Simulation summary

Ru2Ni7PtPd2 (I4mm, no. 107)
functional: PET-OMat-S (machine-learned potential)
bulk modulus B0: 206 GPa

Cs2PtCl2Br2 (Pmm2)
functional: GGA-PBEsol
static relative permittivity: 5.3